Calculated properties

According to DFT-PBEsol, the (10-10) surface of wurtzite CdS (P63mc) (3.6 Å film) has a conduction band minimum below the vacuum level of 3.77 eV. In experiments on CdS (P63mc), the electron affinity is 4.5 eV (n-type).

At the HSE06+D3(BJ) level, the (100) face of SnGeSiN<sub>4</sub> (P2<sub>1</sub>/m) (film 14.2 angstroms in thickness) shows a conduction band minimum below the vacuum level of 5.01 eV.

At the SCAN level, a sheet of 4H-tin disulfide (layer count 2) shows a conduction band minimum below the vacuum level of 5.32 eV. Experiment gives SnS2 (P-3m1) an electron affinity of 4.2 eV.

At the optB86b-vdW level, a sheet of beta-GaS (P63/mmc) (1 layer) shows a conduction band minimum below the vacuum level of 3.91 eV.

At the B3LYP level, the (110) face of zircon-type calcium chromate (film 7.8 angstroms in thickness) (remark: doubtful) shows a conduction band minimum below the vacuum level of 4.79 eV.

At the DFT-PBEsol level, the (11-20) face of CrCsS<sub>2</sub> (R-3m) (film 7.3 angstroms in thickness) shows a conduction band minimum below the vacuum level of 2.59 eV.

According to AM05, the (001) surface of rock-salt CaS (Fm-3m) (8.5 Å film) (remark: doubtful) has a conduction band minimum below the vacuum level of 2.73 eV.

According to r²SCAN+rVV10, the (11-20) face of ordered Sn<sub>0.25</sub>Ge<sub>0.75</sub> (R3m) (H-passivated thin film, t = 8.5 Å) has a conduction band minimum below the vacuum level of 3.77 eV.

According to DFT-PBE, the (100) face of SnPbSTe (Pmmn) (film 4.4 angstroms in thickness) has a conduction band minimum below the vacuum level of 3.45 eV.

According to DFT-PBEsol, the (10-10) face of α-sodium disulfide (film 4.4 angstroms in thickness) has a conduction band minimum below the vacuum level of 2.41 eV.

At the DFT-PBEsol level, the (100) face of tetragonal tungsten trioxide (P4/ncc) (film 5.3 angstroms in thickness) shows a conduction band minimum below the vacuum level of 5.66 eV. As measured, WO3 (P21/c) has an electron affinity of 6.4 eV.

According to DFT (r2SCAN), the (110) face of zinc-blende boron phosphide (film 14.4 angstroms in thickness) has a conduction band minimum below the vacuum level of 5.08 eV.